Task: estimate the r2SCAN result for Nb<sub>8</sub>MoC<sub>9</sub> [No. 139].
Answer: volume 11.2 Å³/atom

Task: estimate the r2SCAN result for KTiTaO<sub>5</sub> [No. 62].
Answer: bulk modulus B<sub>0</sub> 79 GPa

Task: estimate the HSEsol result for AgHgZnInSeS<sub>3</sub> [No. 1].
Answer: theoretical minimum direct band gap 1.23 eV, crystal density 5.84 g/cm^3 and energy relative to the most stable decomposition products 29 meV per atom

Q: What does r2SCAN give for Cs<sub>8</sub>KYZr<sub>3</sub>Sb<sub>8</sub> [No. 5]?
A: The crystal density is 4.07 g/cm^3, the energy relative to the most stable decomposition products is 12 meV per atom and the energy of cohesion is 3.01 eV per atom.